Q: What does r²SCAN+rVV10 give for Pt₂Sr₃Sb₄ (C2/m)?
A: The formation enthalpy is -0.91 eV per atom.

Task: estimate the r²SCAN+U result for RuTiF₆ (R3̄).
Answer: Ti–F nearest-neighbor distance 1.89 Å and Ru–F nearest-neighbor distance 2.05 Å

Task: estimate the r²SCAN result for VMo2Al (Ama2).
Answer: wavelength of the dip in reflectivity 400 nm and R_min at the reflectivity dip 56 %

Task: estimate the r²SCAN result for In₃Co₂₈La₁₈ (I4/mmm).
Answer: saturation magnetization 0.40 T and spin polarisation at the Fermi level -19 %

Task: estimate the r²SCAN shifted to the HSE06 gap with spin–orbit coupling result for Bi₂GeO₅ (Pnma).
Answer: energy at which direct absorption first reaches 1 per micrometre 3.93 eV, calculated absorption edge offset above E_g 0.68 eV, energy at which direct absorption first reaches 10 per micrometre 4.16 eV, direct optical absorption coefficient α at λ = 589 nm 0.00 per μm and η_max of an ideal 0.5 μm thick solar cell (direct transitions only) 0.1 %

Q: What does r²SCAN give for InPd₆V (P4/mmm)?
A: The elastic tensor component C11 is 221 GPa, the elastic tensor component C12 is 151 GPa, the elastic tensor component C13 is 146 GPa, the elastic tensor component C33 is 212 GPa, the elastic tensor component C44 is 86.2 GPa and the elastic tensor component C66 is 95.2 GPa.

Task: estimate the r²SCAN+U result for V₆O₇F₅ (P1).
Answer: 3d orbital population per V atom (occupied states) 3.0, occupied V 3d band centre relative to the VBM -2.78 eV, 2p orbital population per O atom (occupied states) 4.9, occupied O 2p band centre relative to the VBM -4.38 eV, 2p orbital population per F atom (occupied states) 5.6 and occupied F 2p band centre relative to the VBM -6.71 eV

Task: estimate the r²SCAN result for La2Au5Al3 (Ibam).
Answer: calculated E_g 0.00 eV

Q: What does r²SCAN give for AuSb (Fm-3m)?
A: The reflectance at 450 nm is 82 %, the reflectance at 550 nm is 73 %, the reflectance at 633 nm is 79 % and the reflectance at 650 nm is 79 %.

Q: What does r²SCAN give for RbEuP4O12 (P21/c)?
A: The average Rb Bader charge is 0.91 e, the average Eu Bader charge is 2.32 e, the average P Bader charge is 3.87 e and the average O Bader charge is -1.56 e.

Q: What does r²SCAN+rVV10 give for the 119Sn Mössbauer spectrum of Sn₅S₂Br₆ (C2/m)?
A: The average isomer shift relative to CaSnO₃ or SnO₂ is 3.85 mm/s.

Task: estimate the r²SCAN with spin–orbit coupling result for NiFe₃N (Cmcm).
Answer: Ni orbital magnetic moment (spin quantization axis along c) 0.069 μ_B, N orbital magnetic moment (spin quantization axis along c) 0.004 μ_B, local orbital moment on Ni for spin quantisation along the a axis 0.060 μ_B and local orbital moment on N for spin quantisation along the a axis 0.002 μ_B